Calculated properties

When an O atom (bonded to 2 In, 1 Ga and 1 Zn; 3.65 Å from the defect) at interstitial H (charge -1; as a hydroxyl; nearest metals Zn at 2.7 Å, Ga at 2.7 Å, Zn at 2.7 Å, In at 2.8 Å and In at 3.0 Å) in amorphous In-Ga-Zn oxide (In:Ga:Zn = 4:2:3) is calculated with LAK on r²SCAN geometries (remark: such values missed their lab check; a learned potential made the glass; metals trap two of the electrons, and in HSE06 such forms are almost never as stable as charge +1; includes a lasting rearrangement of the glass), the ¹⁷O quadrupolar coupling constant C_Q is -1.41 MHz.
When an O atom (bonded to 2 In and 2 Zn; 3.75 Å from the defect) at an O vacancy (charge 0; the missing O was bonded to 1 In, 1 Ga and 2 Zn; nearest metals Ga at 1.5 Å, In at 1.9 Å, Zn at 2.4 Å, Zn at 2.5 Å and Zn at 3.6 Å) in amorphous InGaZnO4 of low density (5.24 g/cm³) is calculated with r²SCAN (remark: such values missed their lab check; a learned potential made the glass), the ¹⁷O quadrupolar coupling constant C_Q is -1.61 MHz and the quadrupolar asymmetry parameter ηQ is 0.89.
We ran HSE06 on r²SCAN geometries on an O atom (bonded to 3 In and 1 Zn; 3.55 Å from the defect) at interstitial H (charge -1; as a hydroxyl; nearest metals Zn at 2.2 Å, Zn at 2.4 Å, Zn at 2.4 Å, Ga at 2.6 Å and In at 2.9 Å) in a-InGaZnO (In:Ga:Zn = 1:1:4) (remark: such values missed their lab check; a learned potential made the glass; it may ionize in a larger cell; metals trap two of the electrons, and in HSE06 such forms are almost never as stable as charge +1) and found that its ¹⁷O quadrupolar coupling constant C_Q is 4.41 MHz.
We ran HSE06 on r²SCAN geometries on an O atom (bonded to 3 In and 1 Ga; to 1 In, 1 Ga and 1 Zn without the defect; 3.98 Å from the defect) at interstitial H (charge -1; as H on metal; nearest metals Zn at 1.7 Å, In at 1.9 Å, Ga at 2.4 Å, Zn at 3.2 Å and In at 3.3 Å) in a-InGaZnO (In:Ga:Zn = 3:1:2) (remark: such values missed their lab check; a learned potential made the glass; usually not the lowest form at this charge) and found that its ¹⁷O quadrupolar coupling constant C_Q is 2.31 MHz.
We ran LAK on r²SCAN geometries on an O atom (bonded to 2 In and 1 Ga; 3.55 Å from the defect) at interstitial H (charge -1; as a hydroxyl; nearest metals In at 2.6 Å, In at 2.8 Å, In at 2.9 Å, Ga at 3.0 Å and In at 3.1 Å) in amorphous In-Ga-Zn oxide (In:Ga:Zn = 2:2:1) (remark: such values missed their lab check; a learned potential made the glass; the structure isn't a minimum in HSE06; metals trap two of the electrons, and in HSE06 such forms are almost never as stable as charge +1; includes a lasting rearrangement of the glass) and found that its ¹⁷O quadrupolar coupling constant C_Q is 5.73 MHz.
We ran HSE06 on r²SCAN geometries on an O atom (bonded to 2 In and 1 Zn; 2.64 Å from the defect) at an O vacancy (charge +2; the missing O was bonded to 2 In and 1 Ga; nearest metals In at 2.2 Å, Ga at 2.5 Å, In at 2.5 Å, Zn at 3.4 Å and In at 3.9 Å) in a-InGaZnO (In:Ga:Zn = 1:1:2) (remark: such values missed their lab check; a learned potential made the glass; includes a lasting rearrangement of the glass) and found that its ¹⁷O quadrupolar coupling constant C_Q is 5.27 MHz.
We ran LAK on r²SCAN geometries on an O atom (bonded to 2 In and 1 Ga; 3.86 Å from the defect) at interstitial H (charge +1; as a hydroxyl; nearest metals In at 2.4 Å, In at 2.8 Å, In at 2.8 Å, In at 2.9 Å and Ga at 3.0 Å) in amorphous In-Ga-Zn oxide (In:Ga:Zn = 4:1:1) (remark: such values missed their lab check; a learned potential made the glass) and found that its ¹⁷O quadrupolar coupling constant C_Q is 4.81 MHz.
When an O atom (bonded to 1 In, 1 Ga and 1 Zn; 3.15 Å from the defect) at an O vacancy (charge 0; the missing O was bonded to 2 Ga and 1 Zn; nearest metals Ga at 1.5 Å, Ga at 1.8 Å, Zn at 2.7 Å, Ga at 3.4 Å and Zn at 3.5 Å) in a-InGaZnO (In:Ga:Zn = 1:3:2) is calculated with r²SCAN (remark: such values missed their lab check; a learned potential made the glass), the ¹⁷O quadrupolar coupling constant C_Q is 4.25 MHz and the quadrupolar asymmetry parameter ηQ is 0.28.